Computed values

Calculations on CsAc2Ag5Sn (space group P-6m2) with DFT-r2SCAN yield a net spin moment of 0.00 Bohr magnetons per atom.

Calculations on IrB3S3 (space group R3m) with DFT-r2SCAN yield a net spin moment of 0.00 Bohr magnetons per atom.

Calculations on Bi2Hf4N3 (space group P-3m1) with DFT-r2SCAN yield a net spin moment of 0.00 Bohr magnetons per atom.

With r²SCAN+rVV10, we obtain for Co(CN)3 (space group Fm-3m) a net spin moment of 0.00 Bohr magnetons per atom.

Calculations on NiTh2N3 (space group Immm) with DFT-r2SCAN (remark: the magnetic order is undecided) yield a net spin moment of 0.00 Bohr magnetons per atom.

Calculations on BaSr3ZnF10 (space group I4mm) with DFT-r2SCAN yield a net spin moment of 0.00 Bohr magnetons per atom.

Calculations on MgNb2B5 (space group R-3m) with DFT-r2SCAN yield a net spin moment of 0.00 Bohr magnetons per atom.

With r²SCAN+rVV10, we obtain for MoN2 (space group P-6m2) a net spin moment of 0.00 Bohr magnetons per atom.